| Formula | Symmetry | Method | Result | observed |
|---|---|---|---|---|
| orthorhombic Au6SnBi | Pmm2 | r²SCAN | shortest Au–Au distance 2.81 Å; shortest Au–Sn bond length 2.94 Å; shortest Au–Bi bond length 3.02 Å | - |
| tetragonal ScCoSi3 | I4mm | r²SCAN | plasma frequency 3.98 eV; √⟨v_F²⟩ 5.52 ×10⁵ m/s; product of electrical resistivity ρ and carrier mean free path λ 18.8 ×10⁻¹⁶ Ω m²; min. plasma freq. 3.43 eV; maximum plasma frequency 4.23 eV; ρ × λ (best axis) 18.7 ×10⁻¹⁶ Ω m² | - |
| C4H32Ca3O26P2 | P-1 | HSE | computed energy gap 6.7 eV | - |
| monoclinic CsKVS3 | C2/m | r2SCAN+rVV10 | shortest V–S bond length 2.14 Å; shortest K–S bond length 3.17 Å; shortest Cs–S bond length 3.44 Å | - |
| orthorhombic potassium sulfocyanate (KSCN) | Pbcm | r²SCAN | heat of formation -0.5 eV/atom | formation enthalpy -203.4 kJ/mol (298 K) |
| Sr3As2O | Pbam | r2SCAN+rVV10 | mean Bader atomic volume of strontium 19.1 Å^3; mean Bader atomic volume of arsenic 35.5 Å^3; mean Bader atomic volume of oxygen 17.9 Å^3 | - |
| orthorhombic In4SnBi | Pmma | r²SCAN | optical reflectivity R at 450 nm 83 %; optical reflectivity R at 550 nm 82 %; optical reflectivity R at 633 nm 80 %; optical reflectivity R at 650 nm 80 % | - |
| rhombohedral Ti4SnSe8 | R-3m | r²SCAN | magnetization 0.072 T; spin polarization at the Fermi level 85 % | - |
| zircon-type PaSiO4 | - | r²SCAN | hole effective mass in the ab plane 26 m_e; hole effective mass along the c axis 9.6 m_e | - |
| Na3Cd2RuO6 | C2/m | r²SCAN | mean Bader atomic volume of sodium 8.1 Å^3; mean Bader atomic volume of cadmium 14.6 Å^3; mean Bader atomic volume of ruthenium 10.0 Å^3; mean Bader atomic volume of oxygen 14.0 Å^3 | - |
| monoclinic KTa(AsO4)2 | C2/m | r²SCAN | mean Bader charge on potassium atoms 0.91 e; mean Bader charge on tantalum atoms 3.13 e; mean Bader charge on arsenic atoms 2.86 e; mean Bader charge on oxygen atoms -1.22 e | - |
| MnFeO3 | Ibca | r2SCAN+U | mean Bader atomic volume of manganese 8.5 Å^3; mean Bader atomic volume of iron 7.8 Å^3; mean Bader atomic volume of oxygen 12.1 Å^3 | - |